DFT results

* tetragonal BaMn2O5Y (space group P4/mmm): PET-OMat-S (machine-learned potential) (remark: not the ground state) lowest optical phonon at the zone centre (negative if imaginary) 29.28 cm⁻¹
* InAlO3 (space group R3): SevenNet-0 (machine-learned potential) lowest optical phonon at the zone centre (negative if imaginary) 103.8 cm⁻¹
* SnGeS4 (space group P-421m): DFT-PBE lowest optical phonon at the zone centre (negative if imaginary) -128.7 cm⁻¹
* cubic ClF6PbRb2 (space group Fm-3m): PET-MAD-S 1.6 (machine-learned potential) lowest optical phonon at the zone centre (negative if imaginary) -91.15 cm⁻¹
* trigonal AgLaOTe (space group P3m1): MACE-MPA-0 (machine-learned potential) lowest optical phonon at the zone centre (negative if imaginary) 30.73 cm⁻¹
* SnSe, sheet: DFT-PBEsol lowest optical phonon at the zone centre (negative if imaginary) 36.99 cm⁻¹
* tetragonal CdMg4O5 (space group I-4m2), (001) plane strained biaxially by -1.6%: DFT-PBEsol lowest optical phonon at the zone centre (negative if imaginary) 71.18 cm⁻¹, mean electronic relative permittivity 3.557, long-wavelength refractive index (mean over directions) 1.886
* rhombohedral GeLi2MoO6 (space group R-3), under +1.5% shear between [11-20] and [1-100]: DFT-PBEsol lowest optical phonon at the zone centre (negative if imaginary) 110.0 cm⁻¹, mean electronic relative permittivity 6.181, long-wavelength refractive index (mean over directions) 2.486
* Au2CuIn3 (space group P-3m1): SevenNet-l3i5 (machine-learned potential) lowest optical phonon at the zone centre (negative if imaginary) 25.09 cm⁻¹
* B2NP (space group R3m): PET-OMat-S (machine-learned potential) lowest optical phonon at the zone centre (negative if imaginary) 296.1 cm⁻¹
* cubic Br3K6N (space group Fm-3m): PBEsol+D3 lowest optical phonon at the zone centre (negative if imaginary) -61.53 cm⁻¹
* tetragonal AsHLi4 (space group I41/a), -0.75% axial strain in the [001] direction: r2SCAN+D3(BJ)-ATM lowest optical phonon at the zone centre (negative if imaginary) 84.26 cm⁻¹, mean electronic relative permittivity 6.147, long-wavelength refractive index (mean over directions) 2.479